First-principles data

tetragonal (P42/nmc) Hf0.5Zr0.5O2:Ca with Ca at a cation-site fraction of 3.12% and compensating V_O at an O-site fraction of 1.56% (stress-free, one quasi-random Zr16Hf15CaO63 cell) was studied in r²SCAN+rVV10 (remark: not checked against measurements), where its short lattice constant of the pseudocubic cell equals 5.075 angstrom, its intermediate pseudo-cubic cell parameter equals 5.076 angstrom and its longest edge of the pseudocubic cell equals 5.177 angstrom. Within r²SCAN on r²SCAN+rVV10 geometries, the reaction Ti-O + H2O → Ti-OH + H-O of one molecule with one Ti-O bond in SrTiO3 in non-crystalline form (at one 1.78 Å bond picked as typical, with the attacked Ti bonded to 4 O, and the leaving O to 1 Ti and 3 Sr at angles of 99°, 108° and 133° to the bond) (remark: not checked against measurements; a learned potential made the glass; other bonds change too; the search is unsure in glasses with a metal) is found to have an E(pre-reaction complex) − E(empty glass) − E(free molecule) of -0.49 eV.